First-principles data

Ir in Fm3̄m, cubic, free-standing [111] nanowire (d = 0.57 nm), 12-atom repeat unit by RPBE on rescaled r2SCAN geometries (remark: functionals differ widely on its moments) -> density of states at the Fermi level 1.28 states/(eV atom)
amorphous SiO2 with 4.1 OH per nm², reaction O-H* + RuCpEt(CO)2 → O-RuEt(CO)2* + CpH (RuCpEt(CO)2 = dicarbonyl(cyclopentadienyl)(ethyl)ruthenium) at a full inhibitor layer of (dimethylamino)trimethylsilane (bound by SiMe3(NMe2) + H* → SiC3H9* + C2H7N; 2.8 per nm²), less one molecule per cell,, 1.45 nm² cell by r2SCAN+rVV10 (remark: one patch of a glass that a learned potential made; the slab has a lower form) -> Bader charge on the reacting O atom in the transition state -1.44 e, Bader charge on the reacting H atom in the transition state 0.41 e, Bader charge on the reacting Ru atom in the transition state 0.95 e, Bader charge on the reacting C atom in the transition state -0.18 e
In-Ga-Zn oxide (amorphous, 1:2:1 metal atomic ratio), In atom (bonded to 6 O; 3.78 Å from the defect) at interstitial H (charge -1; as a hydroxyl; nearest metals Ga at 2.3 Å, In at 2.4 Å, Ga at 2.6 Å, Zn at 2.6 Å and In at 2.6 Å) by LAK on r2SCAN geometries (remark: such values missed their lab check, which had only other elements; a learned potential made the glass; metals trap two of the electrons, and in HSE06 such forms are almost never as stable as charge +1; includes a lasting rearrangement of the glass) -> ¹¹⁵In quadrupolar coupling constant C_Q 251 MHz
elementary step CH₃CH(CH₂)NCH* → CH₃CH(CH)NCH* + H* at the Al/Co-terminated (110) surface of CoAl by rev-vdW-DF2 (remark: this method missed its lab check) -> energy barrier for the surface reaction from the adsorbed initial state 0.60 eV
bare (010) β-Ga₂O₃, C atom (in C2H5S; bonded to 3 H and C) of reacted EtSH (split into C2H5S (on Ga) and H (on O)), at a coverage of 0.73/nm² by PBEsol ΔSCF on r2SCAN+rVV10 geometries (remark: not checked against measurements; the surface is metastable, as it has a lower form; other products may be lower) -> C 1s BE shift referenced to C with 3 H and one C as bonded neighbours in ethanethiol vapour -0.27 eV
the gas-phase dissociative ionization e⁻ + IrMe(CO)3 → IrMe(CO)2 + CO⁺ + 2 e⁻ by ωB97M-V//ωB97X-D3(BJ) (remark: not checked against measurements) -> 0 K thermochemical threshold energy 16.03 eV
gaseous Sb(NMe2), name: (dimethylamido)antimony by ωB97M-V without VV10//ωB97X-D3(BJ) (remark: not checked against measurements; a ground state's spin is unsure) -> isotropic static electronic polarizability 12.5 Å^3
AlN:Gd (16.7 cat%), layered hexagonal structure with the layers fixed flat, zero stress, one Al₄₀Gd₈N₄₈ special quasirandom structure (SQS) by r2SCAN (remark: not checked against measurements) -> energy difference from the wurtzite phase, E − E_wurtzite 274.0 meV per formula unit
the aqueous cleavage of the Ge-Ge bond of GeH2(GeH3)-GeH3 (a cluster model of germanium) by H2F3⁻, 3 further explicit waters, etchant at 1 mol/L, an alternative to the lowest path found, direct path with no adduct by LC-ωPBE-D3(BJ)/SMD//B3LYP-D4 (remark: this method missed its lab check; ωB97M-V's barriers for Ge and SiGe are far above those from measured etch rates) -> Gibbs free energy of activation ΔG‡ at 25 °C for the greatest climb from the reactants or any previously reached minimum 167.6 kJ/mol
one tin atom on free-standing monolayer 1H-MoSe₂ with a vacancy of one molybdenum and three of its selenium neighbours (cut from the upper face), adsorption from the upper side, 77 sheet atoms per supercell by HSE06+rVV10 on r2SCAN+rVV10 geometries -> highest occupied level relative to vacuum on the atom side -5.36 eV, E_LUMO − E_vac (atom side) -4.55 eV
a-InGaZnO₄ cooled at a rate of 270 × 10¹² K/s, In atom (bonded to 5 O at 2.05 to 2.27 Å), quenched sample no. 7, free of defects by r2SCAN with semicore states (remark: such values missed their lab check, which had only other elements; a learned potential made the glass) -> ¹¹⁵In quadrupolar coupling constant C_Q -195 MHz
a single Cu adatom on Cu(111) with Bi in a quarter of its top layer by transition-state theory on PBEsol with r2SCAN+rVV10's prefactor (remark: not checked against measurements; the added element's arrangement is assumed) -> Γ_hop per path in the easiest direction at 25 °C 80000 s⁻¹, Γ_hop per path in the easiest direction at 100 °C 2.5e+06 s⁻¹, Γ_hop per path in the easiest direction at 250 °C 1.3e+08 s⁻¹, Γ_hop per path in the easiest direction at 400 °C 1.1e+09 s⁻¹
AlMe3 adsorbed on bare monoclinic HfO2(-111), molecular adsorption, coverage 0.76 nm⁻² by r2SCAN+rVV10 (remark: not checked against measurements) -> ΔE_ads relative to ½ Al2(CH3)6(g) -1.82 eV
Na interstitial in a-Al₃O₃N, q = +1 e, averaged over the simulation cells by DD-PBE0 on r2SCAN geometries (remark: not checked against measurements; a learned potential made the glass; a lower path may be missing) -> migration energy barrier to a distance of 10 Å, referenced to the lowest site 2.85 eV
amorphous In-Zn oxide (In:Zn = 1:5), Zn atom (bonded to 4 O; 3.53 Å from the defect) at an O vacancy holding two H (charge 0; as two H on metals; the missing O was bonded to 1 In and 3 Zn; nearest metals Zn at 2.0 Å, Zn at 2.1 Å, In at 2.4 Å, Zn at 2.6 Å and Zn at 2.6 Å) by r2SCAN (remark: such values missed their lab check; a learned potential made the glass) -> zinc-67 quadrupolar coupling C_Q 13.2 MHz, EFG tensor asymmetry 0.55
surface decomposition of HCO* to CH* + O* on the Al termination of θ-CuAl₂(001) by rev-vdW-DF2 -> stretched C-O bond length in the TS geometry (bond breaking) 1.99 Å, imaginary frequency of the transition state (magnitude, rigid slab) 413 cm^-1, transition-state net Bader charge of the adsorbate -2.72 e, zero-point energy correction to the forward activation energy -0.06 eV
zb-AlN:Sc with Sc on 33.3% of cation sites, zero stress, one Al₃₂Sc₁₆N₄₈ special quasirandom structure (SQS) by r2SCAN (remark: not checked against measurements) -> energy difference from the wurtzite phase, E − E_wurtzite 49.1 meV per formula unit
Dy₂O₃ in Ia3̄, cubic, antimony substitutional on dysprosium, lattice site of multiplicity 8 and Wyckoff letter a, bonded to 6 O, bond lengths averaging 2.28 Å by G₀W₀@r2SCAN + r2SCAN relaxation energies (remark: the host's gap may be too narrow; not converged with the cell's size; not checked against measurements; 4f levels left out) -> transition level (2+/0) above Ev 3.32 eV, transition level (0/2-) above Ev 4.75 eV
a-In-Zn-O (cation ratio In:Zn = 1:2), O atom (bonded to 1 In and 3 Zn; 3.71 Å from the defect) at interstitial H (charge -1; as a hydroxyl; nearest metals Zn at 2.3 Å, Zn at 2.4 Å, Zn at 2.5 Å, In at 2.8 Å and Zn at 3.0 Å) by HSE06 on r2SCAN geometries (remark: such values missed their lab check; a learned potential made the glass; metals trap two of the electrons, and in HSE06 such forms are almost never as stable as charge +1) -> ¹⁷O QCC (C_Q) 2.27 MHz
Si(111) terminated with one H per outermost Si atom, etch step (*Si)SiH2(OH) → *Si(OH) + SiH2(g) (SiH2 leaving), 1.15 nm² surface cell by ωB97M-V//r2SCAN+rVV10 with a CCSD(T) cluster correction (remark: r2SCAN+rVV10 missed its lab check on desorption; a structure isn't fully relaxed) -> overall reaction energy to the desorbed products 2.87 eV
gaseous [Sc(OiPr)3]2 by PBE0-D3(BJ) -> electric dipole moment 0.55 D, HOMO eigenvalue -7.12 eV, calculated ΔE_HOMO-LUMO 6.50 eV, E_ZPE 1544.8 kJ/mol, standard molar entropy S°_m(298 K) 976 J/(mol K), harmonic vibrational frequency of the most intense IR band 1211 cm^-1
bare NiO(100), etch step Cl2(g) → 2 Cl (each on 1 Ni) (Cl2 breaking its Cl-Cl bond), 1.38 nm² cell by rev-vdW-DF2//r2SCAN+rVV10 (remark: not checked against measurements; no Hubbard U) -> ΔE_rxn (separated reactants → product) -2.38 eV
the reaction CH3C(C)O* + O* → CH2C(C)O* + OH* on Mo(110) by harmonic transition-state theory on rev-vdW-DF2 (remark: this method missed its lab check on barriers) -> log10 of the forward rate constant in s⁻¹ at 200 °C, per site at unit coverages -2.2, log10 of the forward rate constant in s⁻¹ at 300 °C, per site at unit coverages 0.3, log10 of the forward rate constant in s⁻¹ at 400 °C, per site at unit coverages 2.1, log₁₀(k_−1/s⁻¹), reverse step, per site with θ = 1 for each reacting adsorbate, T = 300 °C 8.4
gas-phase reaction Rh(allyl)(C2H4)2 → Rh(allyl)(C2H4) + C2H4 by PBE0-D3(BJ) (remark: not checked against measurements) -> enthalpy of bond dissociation at 298 K 127.5 kJ/mol, ΔS of reaction at T = 298 K and p = 1 bar 172 J/(mol K)
Rh5 cluster on Rh(111), energetically best mounded or standing shape by PBEsol -> shortest Rh-Rh distance in the cluster 2.51 Å, d_min(Rh_surf) 2.47 Å, cluster charge by Bader (QTAIM) partitioning 0.10 e, total Hirshfeld spin moment of the cluster 1.9 μB, adhesion energy relative to the free cluster frozen in its supported geometry (positive = bound) 11.15 eV
gaseous RuCl2(NH2)⁻, triplet, anion of: amidodichlororuthenium by B2GP-PLYP-D3(BJ)//ωB97X-D3(BJ) (remark: the singlet is spin-contaminated, so the true gap is probably about twice this) -> S–T gap E_singlet − E_triplet (without ZPVE) 0.40 eV
NH₃* on Si-terminated tetragonal MoSi₂(112), surface cell area 1.24 nm² by optB88-vdW//rev-vdW-DF2 (remark: not checked against measurements) -> E_ads per adsorbate at 0.8 nm⁻² (average, negative = bound) -0.91 eV, E_ads per adsorbate at 3.2 nm⁻² (average, negative = bound) -0.61 eV, E_ads per adsorbate at 4.8 nm⁻² (average, negative = bound) -0.48 eV
hexagonal La₂O₃ in P3̄m1, trigonal, defect pair of interstitial oxygen and a zirconium substitutional on lanthanum, charge -1, C3 but nearly C3v symmetry, local vibrational mode: the highest of 2, an asymmetric Zr-O-O stretch by RPBE at r2SCAN's lattice (remark: its lab check passed, but had no case like this) -> harm. freq. 724 cm^-1
cleavage of hydrogen from surface-bound SiHI₂, with SiI₂ and H both staying adsorbed, on NiSi₂(111) terminated by silicon by r2SCAN+rVV10//rev-vdW-DF2 (remark: the same calculation in rev-vdW-DF2 missed its lab check; a reactant or product has no intact minimum) -> energy barrier for the surface reaction from the adsorbed initial state 0.79 eV
gas-phase reaction Se(NEt2)2 → Se(NEt2) + NEt2 by ωB97M-V//PBE0-D3(BJ) (remark: not checked against measurements) -> enthalpy of bond dissociation at 298 K 169.8 kJ/mol, reaction Gibbs free energy at 298 K and 1 bar 108 kJ/mol, reaction Gibbs free energy at 500 K and 1 bar 66 kJ/mol, reaction Gibbs free energy at 700 K and 1 bar 25 kJ/mol
gas-phase dissociative electron attachment e⁻ + SiMeEt → SiMe⁻ + C2H5 by PBE0-D3(BJ)//ωB97X-D3(BJ) (remark: not checked against measurements) -> 0 K thermochemical threshold energy 1.96 eV
HfOBr₂⁺ → Br⁺ + HfOBr in the gas phase by ωB97M-V//ωB97X-D3(BJ) (remark: not checked against measurements) -> energy of dissociation at 0 K 5.83 eV